{"compound": "Pu₆P₅Cl", "space_group": "C2/m, No. 12", "method": "r2SCAN", "Pu 6d orbital occupancy per atom": 2.2, "centre of gravity of the occupied Pu 6d states with respect to the Fermi energy [eV]": -3.39, "Pu 5f orbital occupancy per atom": 5.3, "centre of gravity of the occupied Pu 5f states with respect to the Fermi energy [eV]": -1.11, "P 3p orbital occupancy per atom": 3.5, "centre of gravity of the occupied P 3p states with respect to the Fermi energy [eV]": -2.54}
{"compound": "NiSe₂Br", "space_group": "C2/m, No. 12", "method": "r2SCAN+rVV10", "Br quadrupolar coupling magnitude [MHz]": 305, "Br NQR frequency ν_NQR (highest line) [MHz]": 155}